Ag-In-Al compound Ag6InAl (R-3), point defect Mg_In, 1 in 4
functional: DFT (PBEsol)
density of states within about 0.4 eV of the Fermi level: 0.274 states/eV per atom

Zr2Nb2CN3(11-20) (R3m), 7.9 Å film
functional: DFT (PBEsol)
surface energy: 2.90 J/m²

YSc3In2N6 (yttrium scandium indium nitride) (P2/m)
functional: DD-r2SCANH
computed widest gap near the Fermi level: 1.869 eV
computed gap between filled and empty levels: 1.869 eV

Ba3NbTi2O9 (P-3m1), neutral Ba vacancy (site 2 of 2), 30-atom cell, from the pure elements
functional: DFT (r2SCAN)
remark: doubtful
defect formation energy: 4.49 eV

Ta4FeP (tantalum iron phosphide) (P4/mcc)
functional: DFT (PBEsol)
density of states within about 0.4 eV of the Fermi level: 0.847 states/eV per atom

α-cesium perrhenate (I4_1/amd)
functional: SevenNet-0 (machine-learned potential)
energy of formation: -1.94 eV per atom
experiment: CsReO4 (Pnma): formation enthalpy -1076 kJ/mol (298 K)

Zr2RuGe2 (zirconium ruthenium germanide) (P4/mbm), (100) facet, 9.7 Å film
functional: r2SCAN+D3(BJ)
density of states within about 0.2 eV of the Fermi level: 0.659 states/eV per atom

Sr-Au-Zn-Al compound Sr2Au3Zn4Al (P-4m2), neutral point defect Au_i, 30-atom cell, from the pure elements
functional: OFR2
remark: doubtful: it includes the strain energy of another functional's geometry
defect formation energy: 0.43 eV

Hf3Zr2S8Te2 (P-3m1), neutral point defect V_S (site 1 of 4), 45-atom cell
functional: HISS
density of states within about 0.4 eV of the Fermi level: 0.233 states/eV per atom

CdZn3S2Se2 (P-4m2), neutral point defect Cd_i, 32-atom cell, from the pure elements
functional: PET-OMAD-S+D3(BJ) (machine-learned potential)
defect formation energy: 3.13 eV

chalcopyrite zinc tin phosphide (I-42d), point defect Ta_Zn, 1 in 8
functional: DFT (PBEsol)
remark: doubtful: the moment doesn't fit the electron count, so bands are partly filled on this k-mesh
net spin moment of the cell: 1.223 μB
largest spin moment on one atom: 0.438 μB

Pb2SnTeSe2 (Cm)
functional: OFR2
remark: doubtful: it includes the strain energy of another functional's geometry
energy of formation: -0.49 eV per atom

BaRhBiO6 (barium rhodium bismuth oxide) (P312), neutral point defect O_i, 27-atom cell
functional: vdW-DF2
net spin moment of the cell: 6 μB
largest spin moment on one atom: 0.941 μB

YbAl2Ge2 (ytterbium aluminum germanide), (0001) thin film, about 14 Å thick, with Ga for the outermost Al
functional: hybrid DFT (HSE06)
remark: doubtful
work function: 4.53 eV

AlZrTaO6 (aluminum zirconium tantalum oxide) (P4_2nm), neutral point defect O_i, 36-atom cell, from the pure elements
functional: DFT (PBEsol)
defect formation energy: 1.14 eV

La5Cu2Bi (I4/mcm), Sn substituting for Bi, 1 in 4
functional: MACE-MPA-0 (machine-learned potential)
substitution energy: 0.21 eV